Simulation summary

We ran BEEF-vdW on orthorhombic GeS (space group Pnma) (+1.5% shear strain between [010] and [100]) (remark: without LO-TO splitting) and found that its highest Γ-point phonon frequency is 326 cm-1.